Relaxed structures from a DFT study of interstitial O near the interface of SiO2 on the polar faces of 4H-SiC (model 3)

They can include metastable forms and reference structures, such as a clean host or a free molecule. Learned potentials proposed many of the starting structures, and made any amorphous part.

A periodic cell (C91H8O63Si119, charge -2), relaxed in r2SCAN:
281
Lattice="11.0972 0 0 -0.4268 11.089 0 -0.2774 0.1456 26.3739" pbc="T T T"
C 4.119 4.494 0.608
C 3.27 7.48 0.575
C 0.031 0.055 0.733
C 8.026 0.788 0.654
C 5.023 1.527 0.688
C 1.952 2.185 0.739
C 10.124 3.015 0.714
C 7.129 3.765 0.666
C 1.15 5.224 0.732
C 6.308 6.71 0.75
C 5.498 9.647 0.66
C 9.292 5.97 0.778
C 0.328 8.176 0.775
C 8.503 8.982 0.805
C 2.408 10.412 0.826
Si 3.71 2.754 1.226
Si 9.764 1.265 1.256
Si 6.733 2.028 1.294
Si 0.721 3.501 1.321
Si 8.841 4.245 1.305
Si 5.844 4.982 1.293
Si 2.863 5.741 1.255
Si 8.024 7.206 1.33
Si 5.004 7.942 1.283
Si 7.166 10.185 1.349
Si 4.183 10.886 1.267
Si -0.109 6.459 1.351
Si 2.027 8.657 1.354
Si 10.222 9.449 1.389
Si 1.617 0.545 1.603
C 9.726 1.282 3.185
C 6.724 2.026 3.185
C 3.718 2.765 3.156
C 0.743 3.505 3.215
C 8.851 4.243 3.202
C 5.857 4.986 3.184
C 2.881 5.736 3.168
C -0.101 6.466 3.236
C 8.013 7.222 3.217
C 5.006 7.946 3.184
C 2.036 8.672 3.245
C 7.162 10.168 3.224
C 4.165 10.894 3.185
C 10.174 9.432 3.268
C 1.61 0.549 3.394
Si 6.298 0.304 3.837
Si 8.436 2.516 3.826
Si 5.434 3.261 3.81
Si 2.455 4.007 3.818
Si 10.562 4.743 3.849
Si 7.574 5.482 3.828
Si 4.581 6.222 3.821
Si 6.72 8.439 3.837
Si 3.74 9.175 3.849
Si 3.34 1.053 3.875
Si 0.308 1.799 3.894
Si 1.608 6.951 3.86
Si 9.723 7.703 3.868
Si 0.764 9.893 3.932
Si 8.876 10.659 3.86
C 6.301 0.304 5.729
C 8.437 2.523 5.724
C 5.443 3.266 5.709
C 2.461 4.01 5.721
C 10.571 4.751 5.742
C 7.578 5.487 5.723
C 4.587 6.227 5.717
C 6.722 8.439 5.73
C 3.739 9.184 5.743
C 3.328 1.055 5.76
C 0.319 1.798 5.773
C 1.61 6.962 5.751
C 9.719 7.706 5.757
C 0.76 9.912 5.804
C 8.868 10.658 5.752
Si 6.725 2.032 6.347
Si 5.866 4.995 6.344
Si 1.61 0.564 6.401
Si 9.712 1.296 6.38
Si 3.742 2.784 6.364
Si 0.757 3.525 6.38
Si 8.864 4.255 6.353
Si 2.887 5.732 6.369
Si -0.096 6.477 6.384
Si 8.008 7.212 6.364
Si 5.015 7.948 6.365
Si 2.04 8.682 6.404
Si 10.143 9.427 6.408
Si 7.157 10.161 6.368
Si 4.172 10.905 6.378
C 6.724 2.033 8.225
C 3.736 2.787 8.239
C 8.873 4.263 8.231
C 5.865 5.001 8.225
C 8.016 7.219 8.244
C 5.014 7.95 8.247
C 1.605 0.57 8.287
C 9.718 1.295 8.251
C 0.762 3.529 8.263
C 2.885 5.74 8.254
C -0.089 6.491 8.268
C 2.036 8.692 8.286
C 10.146 9.435 8.294
C 7.16 10.157 8.252
C 4.166 10.907 8.254
Si 7.156 3.768 8.836
Si 10.99 0.074 8.936
Si 8.013 0.799 8.872
Si 5.006 1.553 8.874
Si 2.043 2.3 8.919
Si 10.148 3.018 8.877
Si 4.155 4.504 8.887
Si 1.181 5.257 8.912
Si 9.302 5.997 8.884
Si 6.31 6.729 8.869
Si 3.31 7.458 8.916
Si 0.331 8.213 8.948
Si 8.446 8.932 8.926
Si 5.448 9.675 8.887
Si 2.46 10.421 8.917
C 8.011 0.792 10.743
C 4.998 1.557 10.749
C 10.149 3.013 10.749
C 7.16 3.774 10.693
C 6.321 6.735 10.74
C -0.114 0.087 10.836
C 2.047 2.313 10.814
C 4.148 4.51 10.771
C 1.177 5.266 10.802
C 9.32 6.005 10.765
C 3.304 7.461 10.81
C 8.458 8.926 10.832
C 5.447 9.673 10.764
C 2.458 10.434 10.798
C 0.338 8.232 10.859
Si 6.723 2.042 11.296
Si 8.878 4.266 11.311
Si 5.874 5.007 11.312
Si 1.607 0.586 11.449
Si 0.741 3.537 11.415
Si 8.025 7.182 11.448
Si 5.025 7.942 11.395
Si 7.157 10.158 11.403
Si 4.172 10.917 11.404
Si 9.679 1.317 11.455
Si 3.761 2.799 11.481
Si 2.877 5.736 11.464
Si -0.081 6.502 11.476
Si 2.054 8.727 11.491
Si 10.155 9.462 11.533
C 6.719 2.025 13.101
C 8.9 4.279 13.122
C 5.857 5.017 13.123
C 1.604 0.625 13.3
C 0.712 3.553 13.279
C 5.031 7.912 13.258
C 7.147 10.137 13.271
C 4.194 10.92 13.269
C 9.635 1.337 13.392
C 3.789 2.811 13.443
C 2.873 5.73 13.389
C -0.055 6.516 13.396
C 8.03 7.139 13.368
C 2.089 8.762 13.393
C 10.165 9.49 13.477
Si 6.32 0.358 13.789
Si 0.281 1.831 13.89
Si 8.285 2.684 13.874
Si 5.639 3.328 13.895
Si 10.508 4.78 13.889
Si 7.537 5.292 13.885
Si 4.629 6.173 13.866
Si 6.735 8.378 13.865
Si 3.34 1.043 13.979
Si 2.401 3.988 14.004
Si 1.673 7.053 14.031
Si 9.723 7.721 14.025
Si 3.85 9.204 13.963
Si 8.792 10.685 14.017
Si 0.84 10.044 14.112
C 7.158 3.762 15.111
O 6.469 0.576 15.397
O 3.366 0.818 15.543
O 0.232 1.956 15.501
O 10.116 4.804 15.495
O 4.807 5.935 15.475
H 9.698 7.684 15.504
O 6.673 8.251 15.482
O 2.07 3.87 15.617
O 1.882 7.3 15.644
O 4.233 9.165 15.571
O 8.466 10.688 15.641
O 1.076 10.274 15.69
H 7.16 3.758 16.196
Si 1.184 2.788 16.536
Si 5.513 8.775 16.516
Si 7.119 11.109 16.473
Si 2.427 0.164 16.884
Si 10.497 4.94 17.067
Si 4.625 6.055 17.078
Si 1.824 6.859 17.213
O 2.072 1.786 17.331
O 0.44 6.109 17.287
O 6.337 9.941 17.285
O 7.93 1.212 17.474
O 0.136 3.579 17.503
O 3.084 5.888 17.478
O 5.148 7.54 17.495
O 5.408 4.87 17.824
O 3.324 10.786 17.78
O 9.303 5.454 18.041
O 1.079 10.647 18.16
O 1.805 7.845 18.482
Si 7.564 1.674 18.959
O 6.923 3.153 18.975
Si 5.616 4.075 19.22
Si 2.397 10.512 19.219
Si 9.594 6.226 19.47
O 10.504 7.571 19.504
O 6.562 0.626 19.678
O 4.359 3.171 19.665
O 8.951 1.716 19.805
Si 0.924 8.138 19.845
O 3.775 9.581 19.839
O 8.131 6.637 20.011
O 2.976 0.867 20.109
O 1.329 9.608 20.292
O 10.334 5.072 20.366
O 5.938 5.177 20.364
O 5.819 7.838 20.496
Si 3.765 2.082 20.744
Si 6.713 6.535 20.773
Si 4.67 8.925 20.951
O 1.306 7.244 21.189
Si 6.239 0.543 21.273
Si 9.006 1.686 21.408
O 5.024 1.53 21.633
O 5.522 10.11 21.733
O 2.89 2.941 21.829
Si 10.342 4.46 21.851
O 10.1 0.638 21.977
O 7.574 1.169 21.993
O 9.406 3.145 21.958
O 3.76 8.088 22.018
O 2.941 5.592 22.185
Si 2.483 7.155 22.282
O 7.08 6.383 22.363
O 0.701 4.168 22.467
Si 2.311 4.18 22.652
O 9.631 5.551 22.797
O 8.747 9.614 23.249
Si 8.231 5.995 23.408
Si 9.498 11.042 23.41
O 2.022 7.508 23.862
O -0.134 11.018 24.101
O 2.674 4.139 24.268
O 8.645 7.264 24.311
Si 8.056 8.732 24.41
O 9.029 0.797 24.46
O 7.732 4.929 24.497
O 6.45 8.624 24.528
O 5.256 4.076 24.619
O 7.172 2.434 24.657
O 3.95 9.09 24.679
O 5.938 11.112 24.664
O 4.11 6.378 24.782
Si 3.172 7.696 25.023
Si 3.903 4.795 25.107
Si 7.592 0.984 25.167
Si 6.749 3.872 25.183
Si 5.369 9.674 25.17
Si 0.814 0.392 25.542
O 1.352 1.966 25.696
O 8.55 9.425 25.783
O 1.74 10.552 25.776
H 4.751 1.659 25.962
H 9.879 3.187 25.989
H 0.825 5.364 26.006
H 6.05 6.852 26.029
H 9.044 6.133 26.062
H 0.05 8.332 26.051

A periodic cell (C91H8O63Si119), relaxed in r2SCAN:
281
Lattice="11.0972 0 0 -0.4268 11.089 0 -0.2774 0.1456 26.3739" pbc="T T T"
C 4.129 4.535 0.641
C 3.273 7.515 0.604
C 0.036 0.071 0.737
C 8.03 0.81 0.655
C 5.025 1.545 0.689
C 1.96 2.206 0.739
C 10.128 3.031 0.715
C 7.123 3.781 0.675
C 1.155 5.244 0.745
C 5.513 9.664 0.671
C 9.297 5.984 0.788
C 6.314 6.728 0.761
C 0.332 8.19 0.786
C 8.511 9.003 0.813
C 2.412 10.429 0.831
Si 3.715 2.775 1.23
Si 9.77 1.281 1.26
Si 6.733 2.043 1.301
Si 0.725 3.518 1.323
Si 8.844 4.258 1.309
Si 5.853 5.004 1.319
Si 2.861 5.768 1.28
Si 8.03 7.222 1.337
Si 5.016 7.962 1.301
Si 4.187 10.902 1.27
Si -0.106 6.474 1.364
Si 2.024 8.68 1.377
Si 10.229 9.464 1.398
Si 7.176 10.204 1.359
Si 1.624 0.565 1.608
C 9.728 1.287 3.187
C 6.725 2.031 3.19
C 3.721 2.772 3.158
C 0.746 3.509 3.218
C 8.853 4.246 3.205
C 5.861 4.993 3.2
C 2.881 5.745 3.184
C -0.099 6.471 3.246
C 8.017 7.227 3.223
C 5.01 7.953 3.195
C 7.166 10.175 3.231
C 4.167 10.898 3.187
C 2.036 8.678 3.26
C 10.176 9.437 3.275
C 1.613 0.554 3.398
Si 6.299 0.307 3.838
Si 8.438 2.518 3.826
Si 5.436 3.265 3.813
Si 2.456 4.011 3.822
Si 7.579 5.485 3.833
Si 4.583 6.226 3.831
Si 6.724 8.442 3.841
Si 3.343 1.057 3.875
Si 0.309 1.803 3.894
Si 10.564 4.745 3.851
Si 1.607 6.955 3.871
Si 9.726 7.706 3.872
Si 3.742 9.179 3.854
Si 0.766 9.897 3.938
Si 8.879 10.663 3.862
C 6.3 0.296 5.731
C 8.436 2.514 5.725
C 5.442 3.257 5.712
C 2.461 4.002 5.725
C 10.571 4.741 5.745
C 7.579 5.477 5.728
C 4.586 6.218 5.725
C 6.722 8.429 5.734
C 3.739 9.175 5.749
C 3.329 1.047 5.761
C 0.319 1.79 5.775
C 1.61 6.953 5.76
C 9.72 7.697 5.762
C 0.76 9.904 5.81
C 8.869 10.65 5.754
Si 6.723 2.023 6.341
Si 5.866 4.984 6.343
Si 1.61 0.555 6.395
Si 9.712 1.286 6.374
Si 3.741 2.774 6.361
Si 0.756 3.515 6.377
Si 8.864 4.243 6.35
Si 2.886 5.721 6.37
Si -0.097 6.465 6.383
Si 8.008 7.201 6.361
Si 5.014 7.937 6.364
Si 2.04 8.67 6.403
Si 10.143 9.416 6.404
Si 7.156 10.15 6.361
Si 4.171 10.895 6.374
C 9.715 1.275 8.249
C 6.721 2.013 8.223
C 3.733 2.767 8.242
C 8.871 4.241 8.232
C 5.862 4.978 8.229
C 8.013 7.195 8.244
C 7.156 10.134 8.246
C 1.604 0.549 8.287
C 0.761 3.508 8.267
C 2.882 5.717 8.26
C -0.091 6.467 8.273
C 5.01 7.926 8.252
C 2.035 8.667 8.29
C 10.144 9.412 8.293
C 4.163 10.885 8.254
Si 7.156 3.745 8.829
Si 10.987 0.05 8.918
Si 8.008 0.775 8.854
Si 5.004 1.53 8.862
Si 2.04 2.277 8.909
Si 10.146 2.996 8.87
Si 4.152 4.482 8.882
Si 1.18 5.231 8.91
Si 9.299 5.971 8.877
Si 6.308 6.703 8.861
Si 3.306 7.429 8.915
Si 0.328 8.187 8.938
Si 8.441 8.907 8.909
Si 5.445 9.649 8.874
Si 2.457 10.394 8.906
C 8 0.756 10.725
C 4.993 1.522 10.743
C 10.148 2.98 10.749
C 7.161 3.741 10.693
C 6.316 6.699 10.738
C 2.043 2.277 10.816
C 4.144 4.476 10.777
C 1.175 5.228 10.813
C 9.316 5.969 10.764
C 3.298 7.416 10.825
C 8.448 8.89 10.82
C 5.441 9.634 10.756
C 2.452 10.391 10.797
C 10.55 11.139 10.825
C 0.332 8.193 10.858
Si 6.72 2.008 11.275
Si 8.878 4.232 11.309
Si 5.873 4.97 11.303
Si 1.601 0.545 11.417
Si 9.664 1.279 11.417
Si 0.739 3.501 11.411
Si 8.02 7.144 11.43
Si 5.023 7.902 11.381
Si 7.15 10.123 11.377
Si 4.17 10.876 11.372
Si 3.759 2.764 11.458
Si 2.871 5.687 11.478
Si -0.088 6.463 11.466
Si 2.048 8.679 11.48
Si 10.139 9.421 11.495
C 6.715 1.983 13.085
C 8.905 4.239 13.131
C 5.855 4.969 13.118
C 4.19 10.866 13.249
C 1.599 0.568 13.291
C 9.61 1.284 13.343
C 0.71 3.499 13.294
C 5.029 7.863 13.252
C 7.135 10.095 13.252
C 3.791 2.759 13.437
C 2.865 5.657 13.449
C -0.065 6.467 13.393
C 8.023 7.094 13.357
C 2.078 8.7 13.413
C 10.139 9.439 13.446
Si 6.318 0.319 13.758
Si 0.239 1.772 13.833
Si 6.738 8.337 13.839
Si 3.354 0.997 13.884
Si 8.281 2.637 13.855
Si 5.646 3.282 13.884
Si 10.512 4.734 13.893
Si 7.533 5.249 13.879
Si 4.637 6.123 13.863
Si 3.855 9.146 13.939
Si 2.391 3.884 14.048
Si 1.65 6.98 14.046
Si 9.709 7.668 14.009
Si 0.783 9.966 14.011
Si 8.773 10.646 13.984
C 7.16 3.711 15.106
O 6.436 0.543 15.375
O 0.101 1.82 15.448
O 3.401 0.779 15.499
O 10.209 4.763 15.528
O 4.885 5.927 15.474
H 9.693 7.65 15.493
O 6.709 8.237 15.466
O 4.242 9.132 15.561
O 0.93 10.2 15.649
O 8.453 10.664 15.619
O 2.072 3.563 15.682
O 1.774 7.187 15.69
H 7.165 3.704 16.192
Si 7.106 11.096 16.436
Si 1.044 2.559 16.527
Si 5.547 8.74 16.478
Si 1.945 11.15 16.514
Si 10.529 4.795 17.111
Si 4.723 6.041 17.068
Si 1.869 6.693 17.232
O 1.713 1.32 17.318
O 6.295 9.946 17.267
O 7.914 1.203 17.436
O 0.043 3.351 17.523
O 0.591 5.809 17.485
O 3.188 5.81 17.457
O 5.185 7.539 17.499
O 2.711 10.224 17.58
O 5.546 4.898 17.834
O 9.342 5.38 18.057
O 1.845 7.721 18.486
Si 7.597 1.654 18.933
O 7.002 3.151 19.003
Si 5.735 4.123 19.236
Si 2.64 10.247 19.186
O 10.497 7.59 19.391
O 3.409 0.742 19.483
Si 9.634 6.201 19.451
O 6.535 0.648 19.639
O 4.43 3.298 19.716
Si 0.879 8.166 19.725
O 3.864 9.355 19.747
O 1.178 9.777 19.729
O 8.991 1.613 19.761
O 8.194 6.651 20
O 6.044 5.186 20.405
O 10.433 5.155 20.414
O 2.611 1.442 20.495
O 5.899 7.822 20.57
Si 6.82 6.53 20.824
Si 3.864 2.418 20.956
Si 4.757 8.874 21.005
Si 6.252 0.59 21.241
O 1.253 7.71 21.242
Si 9.037 1.667 21.37
O 5.041 1.563 21.644
O 5.487 10.161 21.675
O 9.387 3.164 21.839
O 7.59 1.183 21.945
Si 10.365 4.443 21.863
O 10.122 0.647 21.983
O 3.751 8.177 22.049
O 3.204 3.294 22.11
O 2.655 5.808 22.19
O 7.185 6.393 22.392
Si 2.382 7.385 22.358
O 0.71 4.041 22.457
Si 2.255 4.374 22.793
O 9.696 5.501 22.869
O 8.735 9.649 23.257
Si 9.495 11.072 23.436
Si 8.301 5.994 23.473
O 1.977 7.707 23.925
O -0.134 11.037 24.109
O 8.711 7.294 24.323
O 9.023 0.871 24.439
O 2.573 4.368 24.391
Si 8.07 8.748 24.425
O 7.738 4.94 24.529
O 6.462 8.618 24.524
O 5.227 4.166 24.625
O 5.975 11.111 24.648
O 7.101 2.452 24.652
O 3.968 9.157 24.69
O 4.085 6.476 24.774
Si 3.164 7.793 25.08
Si 7.588 1.02 25.173
Si 6.717 3.897 25.2
Si 3.902 4.905 25.172
Si 5.402 9.69 25.19
Si 0.822 0.404 25.555
O 1.371 1.977 25.693
O 8.545 9.461 25.788
O 1.741 10.553 25.781
H 4.753 1.673 25.963
H 9.884 3.199 25.99
H 0.836 5.387 26.021
H 6.054 6.866 26.04
H 9.06 6.148 26.074
H 0.06 8.345 26.062

A periodic cell (C91H8O63Si119), relaxed in r2SCAN:
281
Lattice="11.0972 0 0 -0.4268 11.089 0 -0.2774 0.1456 26.3739" pbc="T T T"
C 4.129 4.505 0.639
C 3.274 7.483 0.582
C 0.036 0.054 0.739
C 8.028 0.79 0.661
C 5.026 1.528 0.695
C 1.959 2.187 0.744
C 10.128 3.015 0.716
C 7.127 3.764 0.671
C 1.156 5.225 0.742
C 5.503 9.648 0.668
C 9.297 5.969 0.779
C 6.315 6.712 0.758
C 0.332 8.175 0.782
C 8.509 8.983 0.814
C 2.413 10.412 0.833
Si 3.715 2.755 1.238
Si 9.77 1.266 1.262
Si 6.734 2.028 1.305
Si 0.726 3.501 1.325
Si 8.846 4.244 1.307
Si 5.854 4.987 1.314
Si 2.864 5.745 1.274
Si 8.031 7.206 1.338
Si 5.012 7.942 1.294
Si 4.186 10.887 1.276
Si -0.105 6.458 1.359
Si 2.029 8.659 1.364
Si 10.229 9.448 1.398
Si 7.172 10.186 1.359
Si 1.624 0.547 1.611
C 9.731 1.279 3.189
C 6.728 2.024 3.193
C 3.723 2.762 3.164
C 0.749 3.501 3.22
C 8.856 4.239 3.204
C 5.864 4.984 3.198
C 2.885 5.735 3.18
C -0.096 6.463 3.243
C 8.02 7.219 3.224
C 5.011 7.943 3.191
C 7.166 10.165 3.231
C 4.17 10.89 3.192
C 2.041 8.668 3.252
C 10.179 9.428 3.275
C 1.616 0.546 3.401
Si 6.303 0.3 3.841
Si 8.442 2.512 3.828
Si 5.439 3.258 3.816
Si 2.459 4.004 3.823
Si 7.581 5.478 3.833
Si 4.586 6.219 3.829
Si 6.726 8.434 3.841
Si 3.345 1.05 3.88
Si 0.313 1.796 3.897
Si 10.567 4.739 3.851
Si 1.611 6.948 3.867
Si 9.729 7.699 3.872
Si 3.744 9.171 3.854
Si 0.77 9.889 3.937
Si 8.882 10.655 3.863
C 6.306 0.297 5.734
C 8.443 2.516 5.727
C 5.447 3.259 5.715
C 2.467 4.004 5.727
C 10.578 4.743 5.746
C 7.585 5.479 5.729
C 4.592 6.22 5.725
C 6.727 8.431 5.735
C 3.745 9.176 5.75
C 3.334 1.048 5.765
C 0.326 1.791 5.777
C 1.615 6.955 5.759
C 9.725 7.699 5.763
C 0.766 9.904 5.81
C 8.874 10.651 5.756
Si 6.73 2.026 6.344
Si 5.872 4.988 6.345
Si 1.616 0.556 6.399
Si 9.719 1.288 6.377
Si 3.747 2.777 6.364
Si 0.763 3.517 6.379
Si 8.87 4.247 6.352
Si 2.893 5.724 6.371
Si -0.09 6.468 6.384
Si 8.014 7.204 6.363
Si 5.02 7.94 6.367
Si 2.046 8.673 6.405
Si 10.149 9.419 6.406
Si 7.162 10.152 6.364
Si 4.177 10.897 6.377
C 6.729 2.024 8.226
C 3.741 2.777 8.245
C 8.88 4.253 8.233
C 5.871 4.99 8.231
C 8.022 7.207 8.247
C 1.614 0.558 8.293
C 9.725 1.284 8.252
C 0.77 3.517 8.269
C 2.891 5.728 8.262
C -0.083 6.479 8.275
C 5.018 7.938 8.255
C 2.043 8.679 8.294
C 10.153 9.423 8.297
C 7.166 10.145 8.251
C 4.17 10.896 8.258
Si 7.165 3.759 8.83
Si 10.998 0.062 8.926
Si 8.017 0.787 8.856
Si 5.012 1.542 8.866
Si 2.049 2.287 8.915
Si 10.155 3.008 8.871
Si 4.161 4.493 8.884
Si 1.188 5.243 8.91
Si 9.307 5.985 8.88
Si 6.317 6.717 8.865
Si 3.315 7.443 8.919
Si 0.338 8.2 8.942
Si 8.451 8.92 8.916
Si 5.453 9.664 8.878
Si 2.466 10.406 8.914
C 8.012 0.777 10.727
C 5.003 1.544 10.748
C 10.158 3 10.749
C 7.171 3.763 10.693
C 6.326 6.723 10.744
C -0.104 0.07 10.837
C 2.054 2.293 10.825
C 4.155 4.494 10.778
C 1.185 5.247 10.81
C 9.327 5.992 10.766
C 3.308 7.439 10.829
C 8.464 8.912 10.83
C 5.452 9.661 10.761
C 2.465 10.41 10.809
C 0.346 8.215 10.862
Si 6.731 2.031 11.276
Si 8.89 4.254 11.308
Si 5.884 4.992 11.304
Si 1.617 0.563 11.438
Si 9.676 1.3 11.42
Si 0.749 3.521 11.411
Si 8.031 7.168 11.438
Si 5.033 7.932 11.383
Si 7.163 10.147 11.381
Si 4.182 10.903 11.386
Si 3.77 2.785 11.468
Si 2.881 5.707 11.472
Si -0.075 6.485 11.466
Si 2.058 8.701 11.493
Si 10.16 9.443 11.511
C 6.727 2.015 13.084
C 8.919 4.268 13.129
C 5.867 5 13.12
C 1.62 0.594 13.321
C 9.625 1.31 13.344
C 0.721 3.525 13.291
C 5.038 7.907 13.253
C 7.152 10.126 13.253
C 4.205 10.905 13.267
C 2.88 5.684 13.43
C -0.047 6.497 13.389
C 8.035 7.125 13.371
C 2.091 8.729 13.435
C 3.803 2.79 13.454
C 10.168 9.468 13.471
Si 6.341 0.353 13.765
Si 0.253 1.8 13.835
Si 4.646 6.167 13.841
Si 6.748 8.374 13.845
Si 3.372 1.032 13.927
Si 8.296 2.666 13.852
Si 5.659 3.314 13.889
Si 10.527 4.768 13.885
Si 7.548 5.278 13.881
Si 2.399 3.921 14.046
Si 1.672 6.998 14.046
Si 9.728 7.695 14.02
Si 3.863 9.187 13.951
Si 8.795 10.669 13.984
Si 0.817 10.001 14.071
C 7.179 3.738 15.102
O 6.489 0.59 15.379
O 0.111 1.846 15.448
O 4.884 6.034 15.448
O 10.229 4.83 15.515
H 9.718 7.667 15.503
O 6.698 8.307 15.473
O 3.43 0.836 15.552
O 4.227 9.22 15.58
O 8.489 10.67 15.618
O 2.049 3.636 15.679
O 1.828 7.153 15.69
O 1.021 10.241 15.719
H 7.203 3.732 16.186
Si 7.156 11.13 16.438
Si 1.019 2.633 16.522
Si 5.542 8.832 16.483
Si 2.403 0.162 16.609
Si 4.788 6.141 17.041
Si 10.538 4.852 17.099
Si 1.938 6.671 17.236
O 1.714 1.444 17.349
O 6.315 10.014 17.28
O 8.017 1.213 17.437
O -0.026 3.38 17.504
O 0.669 5.774 17.503
O 3.284 5.815 17.491
O 5.153 7.651 17.506
O 5.821 5.1 17.69
O 2.688 10.524 17.853
O 9.354 5.474 18.012
O 1.874 7.762 18.428
Si 7.696 1.706 18.919
O 7.262 3.268 18.873
O 4.739 3.056 19.016
Si 5.947 4.19 19.008
O 10.537 7.546 19.446
Si 9.634 6.191 19.46
Si 2.523 10.444 19.462
O 6.56 0.774 19.625
Si 0.944 8.093 19.726
O 9.048 1.602 19.799
O 3.788 9.525 19.905
O 1.118 9.707 19.851
O 3.7 3.391 19.986
O 8.184 6.604 20.026
O 2.944 0.792 20.227
O 5.988 5.16 20.294
O 10.407 5.072 20.361
O 5.896 7.848 20.453
Si 6.756 6.517 20.767
Si 3.591 2.068 20.983
Si 4.776 8.885 21.007
Si 6.252 0.627 21.221
O 1.427 7.476 21.155
Si 9.039 1.664 21.407
O 5.004 1.583 21.598
O 5.543 10.174 21.655
O 9.382 3.151 21.897
Si 10.304 4.468 21.856
O 10.116 0.631 22.008
O 7.572 1.212 21.958
O 3.873 8.015 22.029
O 2.722 2.779 22.146
O 2.825 5.549 22.16
Si 2.53 7.148 22.297
O 7.02 6.378 22.36
O 0.616 4.184 22.567
O 9.548 5.575 22.727
Si 2.213 4.179 22.791
O 8.74 9.616 23.254
Si 8.177 5.999 23.416
Si 9.498 11.036 23.449
O 2.055 7.528 23.841
O -0.129 11.01 24.115
O 8.619 7.264 24.299
O 2.612 4.231 24.372
Si 8.044 8.737 24.42
O 9.018 0.813 24.459
O 7.693 4.923 24.487
O 6.437 8.633 24.513
O 5.221 4.065 24.628
O 7.151 2.432 24.652
O 3.95 9.106 24.674
O 5.937 11.114 24.661
O 4.124 6.396 24.779
Si 3.185 7.711 25.045
Si 7.583 0.99 25.183
Si 6.721 3.863 25.195
Si 3.907 4.825 25.163
Si 5.369 9.682 25.187
Si 0.824 0.389 25.559
O 1.366 1.962 25.697
O 8.544 9.425 25.786
O 1.748 10.545 25.781
H 4.751 1.659 25.97
H 9.885 3.184 25.991
H 0.835 5.367 26.017
H 6.059 6.85 26.038
H 9.053 6.134 26.064
H 0.054 8.333 26.058
